formula & space group & system & experiment & functional & result \\
\hline
Nb2TaC3 & P-3m1, trigonal & (10-10) face, 5.4 Å film & - & GGA-PBE & work function 4.06 eV \\
ordered Ge0.8Si0.2 & C2/m, monoclinic & (001) face, 5.5 Å film, hydrogen-capped & - & GGA-PBE & distance between the film's outermost nuclei other than H 4.619 Å; shortest distance between two atoms other than H 2.403 Å \\
η-Sn4Au & Ccce, orthorhombic & (001) face, 9.8 Å film & - & r²SCAN & work function 4.45 eV \\
C11b WSi2 & - & (001) face, 11.7 Å film & WSi2 (I4/mmm): work function = 4.7 eV (300 K) & GGA-PBE & work function 4.47 eV \\